| Formula | Symmetry | Case | Method | Remark | Result |
|---|---|---|---|---|---|
| monoclinic Be2GeSiAs4 | P21, No. 4 | - | r2SCAN+rVV10 | - | magnetization M 0.00 μ_B/atom |
| orthorhombic CsZnScSe3 | Cmcm, No. 63 | As(Se) center | the study of a defect (r2SCAN, along one configuration coordinate) | - | RT width of the acceptor PL band 0.41 eV; Huang-Rhys factor of the defect 24.0 |
| triclinic TiV19O20 | P-1, No. 2 | - | r2SCAN+U | - | magnetization M 0.03 μ_B/atom |
| rhombohedral Ti25N26(0001) surface | R-3m, No. 166 | - | r2SCAN | on (0001), O next to Ti, H to N | r2SCAN dissociative adsorption energy of H2O (adjacent fragments) -1.12 eV |